Simulation summary

We ran r²SCAN on the (10$\bar{1}$) face of Ba$_{2}$AgZn$_{3}$ (space group #8) and found that its surface formation energy is 0.40 J m⁻². When the (100) surface of Ba15CdZr12Ti4O48 (space group Cm) is calculated with r²SCAN, the surface formation energy is 1.05 J m⁻². When the (201) surface of CaPt4Si2 (space group P42/mnm) is calculated with r²SCAN, the surface formation energy is 1.37 J m⁻². We ran r²SCAN on the (30-31) surface of Y3Mg (space group P63/mmc) and found that its surface formation energy is 0.97 J m⁻². When the (010) face of Sr$_{5}$Ga$_{2}$As$_{6}$ (space group #55) is calculated with r²SCAN, the surface formation energy is 0.72 J m⁻². We ran r²SCAN on the (11-20) surface of YMg2Au3 (space group P-3m1) and found that its surface formation energy is 1.05 J m⁻². When the (001) face of Ca$_{2}$SnN$_{2}$ (space group #135) is calculated with r²SCAN, the surface formation energy is 0.61 J m⁻². We ran r²SCAN on the (21$\bar{3}$0) face of NiAs-type IrSn (space group #194) and found that its surface formation energy is 1.56 J m⁻². When the (110) face of Li$_{3}$Pd (space group #225) is calculated with r²SCAN, the surface formation energy is 0.70 J m⁻². We ran r²SCAN on the (201) face of GdIrGe (space group #62) (remark: perhaps lowered by a distortion) and found that its surface formation energy is 1.32 J m⁻². We ran r²SCAN on the (10$\bar{1}$0) face of LaMg$_{2}$ZnP$_{3}$ (space group #194) and found that its surface formation energy is 0.74 J m⁻². When the (130) face of RbAgS$_{3}$ (space group #15) is calculated with r²SCAN, the surface formation energy is 0.19 J m⁻². When the (110) face of Ta$_{4}$NbW$_{4}$ (space group #139) is calculated with r²SCAN, the surface formation energy is 2.86 J m⁻². We ran r²SCAN on the (011) face of CrFe$_{4}$ (space group #69) and found that its surface formation energy is 2.31 J m⁻². When the (001) face of LaGdO$_{2}$ (space group #141) is calculated with r²SCAN, the surface formation energy is 0.88 J m⁻². We ran r²SCAN on the (310) surface of NdCu4Al8 (space group I4/mmm) and found that its surface formation energy is 1.30 J m⁻². When the (0001) surface of Hg2NiTeO6 (space group R-3) is calculated with r²SCAN (remark: may be polar), the surface formation energy is 1.23 J m⁻². When the (010) face of CdBe$_{2}$Se$_{3}$ (space group #43) is calculated with r²SCAN, the surface formation energy is 0.40 J m⁻². When the (110) face of half-Heusler ErAuPb is calculated with r²SCAN, the surface formation energy is 1.18 J m⁻². When the (331) face of NbRu$_{2}$Be (space group #225) is calculated with r²SCAN, the surface formation energy is 2.77 J m⁻². When the (110) face of YIn$_{2}$Sn (space group #123) is calculated with r²SCAN, the surface formation energy is 0.70 J m⁻². When the (210) surface of Rb2Te3 (space group Pnma) is calculated with r²SCAN+rVV10, the surface formation energy is 0.26 J m⁻². We ran r²SCAN on the (151) face of TiWB (space group #63) and found that its surface formation energy is 3.39 J m⁻². When the (112) face of HfPtSi (space group #62) is calculated with r²SCAN, the surface formation energy is 2.04 J m⁻². We ran r²SCAN+rVV10 on the (100) face of Sr$_{3}$Sn$_{2}$Se$_{7}$ (space group #14) and found that its surface formation energy is 0.43 J m⁻². We ran r²SCAN+rVV10 on the (001) surface of RbGe3As3 (space group Pnma) and found that its surface formation energy is 0.37 J m⁻². We ran r²SCAN on the (001) face of PbNi$_{4}$O$_{8}$ (space group #2) (remark: may be polar) and found that its surface formation energy is 0.36 J m⁻². When the (21$\bar{3}$0) face of Zr$_{6}$FeTe$_{2}$ (space group #189) is calculated with r²SCAN, the surface formation energy is 1.30 J m⁻². When the (01-15) surface of Ta3Mo2 (space group R-3m) is calculated with r²SCAN, the surface formation energy is 2.85 J m⁻². When the (010) surface of La3Sn4 (space group Cmcm) (another cut) is calculated with PBEsol, the surface formation energy is 0.81 J m⁻². When the (001) face of LiSc(CN$_{2}$)$_{2}$ (space group #60) is calculated with r²SCAN+rVV10, the surface formation energy is 0.74 J m⁻². When the (01$\bar{1}$2) face of Zr$_{3}$N$_{2}$ (space group #167) is calculated with r²SCAN+rVV10, the surface formation energy is 2.26 J m⁻².